Computed values

Mn3Te2Se2 (space group C2/m)
functional: r2SCAN meta-GGA
mean Bader basin volume (Mn): 12.4 Å³
mean Bader basin volume (Te): 33.7 Å³
mean Bader basin volume (Se): 29.3 Å³

NpK2Rb3S6 (space group C2/m)
functional: r²SCAN+rVV10
distance to the next valence band: 0.00 eV

Y2Ir4InSi3 (space group P-4m2)
functional: r2SCAN meta-GGA
reflectance (450 nm): 50 %
reflectance (550 nm): 49 %
reflectance (633 nm): 53 %
reflectance (650 nm): 54 %

C16H19NO3S (space group P1)
functional: r²SCAN+rVV10
electron mass (at 15° from the normal to the ac plane): 6.1 m_e
electron mass (at 12° from a): 12 m_e

WVMnO6 (space group P-1)
functional: r²SCAN+U
elastic constant (C44): 47.9 GPa
elastic constant (C55): 52.2 GPa
elastic constant (C66): 87.9 GPa
elastic constant (C14): -2.2 GPa
elastic constant (C15): -5.8 GPa
elastic constant (C16): -3.1 GPa

SrVHTeO6 (space group P21/c)
functional: r2SCAN meta-GGA
distance to the next valence band: 0.00 eV

PtMo2Ta3 (space group P4/mmm)
functional: r2SCAN meta-GGA
mean Bader basin volume (Ta): 14.8 Å³
mean Bader basin volume (Mo): 17.4 Å³
mean Bader basin volume (Pt): 20.9 Å³

HgAgCs2Cl6 (space group I4/mmm)
functional: r²SCAN+rVV10
net moment: 0.00 μB/atom

Li2Dy2ZrS6 (space group C2/m)
functional: r2SCAN meta-GGA
distance to the next valence band: 0.01 eV

C9H12BIO5 (space group P-1)
functional: r²SCAN+rVV10
hole mass (at 17° from the normal to the ab plane): 1.6 m_e
hole mass (at 11° from b): 5.0 m_e

Ba4LuSbO8 (space group Cmmm)
functional: r2SCAN meta-GGA
electrons per atom (filled shells, Ba 5p): 5.9
band centre from the valence band top (filled shells, Ba 5p): -11.15 eV
electrons per atom (filled shells, Lu 5d): 1.4
band centre from the valence band top (filled shells, Lu 5d): -2.79 eV
electrons per atom (filled shells, Lu 4f): 14
band centre from the valence band top (filled shells, Lu 4f): -1.76 eV

Ag3GaAl2 (space group P21/m)
functional: r2SCAN meta-GGA
colour CIELAB (L*): 88
colour CIELAB (a*): 0.00
colour CIELAB (b*): -2
colour CIELAB (C*): 2

PdNiPb2O6 (space group R3)
functional: r²SCAN+U
distance to the next valence band of its spin: 0.01 eV

Cu4LaBa2O8 (space group Cmmm)
functional: r2SCAN meta-GGA
field gradient Vzz (Ba): 8.57 ×10²¹ V/m²
field gradient's asymmetry (Ba): 0.91
quadrupole coupling size (Ba): 48.9 MHz
highest NQR line (Ba): 27.6 MHz
field gradient Vzz (La): -12.0 ×10²¹ V/m²
field gradient's asymmetry (La): 0.13

Bi4Zn2Sr3 (space group C2/m)
functional: r²SCAN+rVV10
calculated band gap with spin-orbit coupling: 0.00 eV

Mo2CaGe2C (space group P4/mmm)
functional: r2SCAN meta-GGA
plasma frequency: 3.60 eV
rms Fermi velocity: 4.37 ×10⁵ m/s
resistivity times mean free path: 17.7 ×10⁻¹⁶ Ω m²
lowest plasma frequency: 2.30 eV
highest plasma frequency: 4.10 eV
resistivity times mean free path along best axis: 13.3 ×10⁻¹⁶ Ω m²